DFT results

| Crystal | Symmetry | System | Theory | Remark | Result |
|---|---|---|---|---|---|
| PoSe3 | No. 229 | (001) surface plane, 8.8 Å film | WC | - | average DOS within approximately ±0.2 eV of the Fermi level 0.681 states/eV per atom |
| TaNbAgS4 | - | neutral point defect Ag_Nb in a sheet, 28-atom cell | optB86b-vdW | - | average DOS within approximately ±0.4 eV of the Fermi level 0.453 states/eV per atom |
| NbV2Mo | P4/mmm | (110) surface, 4.3 Å film | HSE12 | - | average DOS within approximately ±0.2 eV of the Fermi level 1.012 states/eV per atom |
| ZrPd2Sn | No. 225 | - | HISS | - | mean atomic volume 17.7 Å³ per atom |
| stannite-type Zn2CuGaS4 | - | - | PBEsol | - | theoretical E_g 1.30 eV |
| Nb4NiInC2 | No. 187 | (11-20) surface plane, 7.8 Å film | r²SCAN+rVV10 | - | average DOS within approximately ±0.2 eV of the Fermi level 0.510 states/eV per atom |
| Mg5LaAg4 | No. 123 | - | OFR2 | doubtful: it includes the strain energy of another functional's geometry | ΔH_f -0.17 eV atom⁻¹ |
| SrMg4AgZn2 | R-3m | Au substituting for Ag, 1 in 4 | r²SCAN+D3(BJ)-ATM | - | average DOS within approximately ±0.4 eV of the Fermi level 0.388 states/eV per atom |
| TaSi2 | No. 151 | point defect Rh_Si, 1 in 18 | r2SCAN | - | lattice parameter along the a axis 4.780 angstrom; c 6.609 angstrom; avg. dopant–NN distance (14 neighbors) 2.835 angstrom; relative change in volume per atom 0.934 % |
| orthorhombic SrCuO2 | - | point defect In_Cu, 1 in 8 | r2SCAN | - | average DOS within approximately ±0.4 eV of the Fermi level 0.222 states/eV per atom |
| LaCo4B | No. 191 | point defect Ba_La (20-fold site), 1 in 6 | r²SCAN+rVV10 | doubtful: it includes the strain energy of another functional's geometry | substitution energy 1.51 eV |
| ZrS2I2 | C2/m | neutral Zr vacancy, 30-atom cell | LDA | doubtful: the moment doesn't fit the electron count, so bands are partly filled on this k-mesh | theoretical widest gap in the density of states around E_F 0.695 eV; theoretical E_gap (HOMO-LUMO) 0.000 eV |
| NaCa3Bi2H | No. 71 | (100) surface plane, 6.9 Å film | LDA | - | electron work function 3.56 eV |
| SrO2 | Immm | (100) surface, 6.3 Å film | HSE06 | - | IP 3.89 eV |
| RbNaCdO2 | C2/c | - | r²SCAN+D3(BJ)-ATM | - | ΔH_f -1.35 eV atom⁻¹ |
| LaTaSi3 | No. 194 | (11-20) surface plane, 12.4 Å film | PET-OMAD-S (machine-learned potential) | - | E_surf 1.63 J/m^2 |